Computed values

Q: What does HSE06+SOC give for hole-type charge carriers in Sr$_{2}$Sb$_{2}$O$_{2}$Se$_{3}$ (C2/m)?
A: The highest power factor normalised by the relaxation time at 300 K with a Seebeck coefficient of magnitude no less than 100 microvolts per K is 4.5 ×10¹⁰ W/(m K² s) and the highest power factor normalised by the relaxation time at 600 K with a Seebeck coefficient of magnitude no less than 100 microvolts per K is 24 ×10¹⁰ W/(m K² s).